DFT results

Hf₀.₅Zr₀.₅O₂:Ga (Pca2₁, 6.25% cation-site substitution, 1.56% of O sites vacant for charge balance), lattice-matched to the polar phase's (001) plane under +3% biaxial strain, own minimum-energy orientation, cation disorder from a single Hf₁₅Zr₁₅Ga₂O₆₃ SQS
functional: r²SCAN+rVV10
effective coordination number of O: 3.2
mean bond length of O: 2.125 Å

12.5 cat.% Y + 6.25 cat.% Ti co-doped tetragonal ZrO₂ (P42/nmc) with compensating O vacancies on 3.12% of O sites, zero external stress, random alloy modelled by one Zr₂₆Y₄Ti₂O₆₂ SQS
functional: r²SCAN+rVV10
effective coordination number of O: 3.4
mean bond length of O: 2.152 Å

beryllium-doped Hf₀.₅Zr₀.₅O₂, monoclinic P21/c polymorph, 3.12% cation-site substitution, 1.56% of O sites vacant as compensation, lattice-matched to the polar phase's (001) plane under -2% biaxial strain, own minimum-energy orientation, cation disorder from a single Zr₁₆Hf₁₅BeO₆₃ SQS
functional: r²SCAN+rVV10
effective coordination number of O: 3.2
mean bond length of O: 2.085 Å

tetragonal (P42/nmc) phase of Hf₀.₅Zr₀.₅O₂ doped with Y on 6.25% of cation sites, with 1.56% of the O sites vacant for charge compensation, lattice-matched to the polar phase's (001) plane under +3% biaxial strain, own minimum-energy orientation, cation disorder from a single Hf₁₅Zr₁₅Y₂O₆₃ SQS
functional: r²SCAN+rVV10
remark: the tetragonal cell is distorted, and is tetragonal only on average
effective coordination number of O: 3.1
mean bond length of O: 2.131 Å